Within DFT (LDA), CaCu2Sn (P4/mmm) is found to have an E_f of -0.1 eV per atom.
ZnZr2Sn (I4/mmm) (lattice parameters set to MgZr2Sn values) was studied in hybrid DFT (HSE06), where its calculated band-gap energy equals 0.0 eV.
Within PBEsol+DMFT, Zr2VAlN2 (Imm2) is found to have a maximum long-time d-shell magnetic moment in the paramagnetic phase of 0.501 Bohr magnetons, a maximum equal-time d-shell moment of 1.944 Bohr magnetons and a quasiparticle mass enhancement 1/Z of 1.276.
Within r2SCAN+SOC, Cs4BiAsSb4 (Fmm2) (remark: doubtful: it includes the strain energy of another functional's geometry) is found to have an E_f of -0.5 eV per atom.
Within PET-MAD-S 1.6 (machine-learned potential), Ge2SnS2Te (P3m1) is found to have a lowest optical phonon frequency at Γ (imaginary shown as negative) of 45.03 1/cm.
Within DFT (r2SCAN), Sn3PbSi2 (Imm2) ((100) biaxial strain, ε = +1.2%) is found to have a calculated band-gap energy of 0.0 eV.
Within rev-vdW-DF2, SnS2 (R-3m) ((0001) biaxial strain, ε = -1.6%) is found to have a volume of 23 Å3/atom.
Na2LiOCl (P4/mmm) was studied in DFT (LDA), where its volume equals 15 Å3/atom.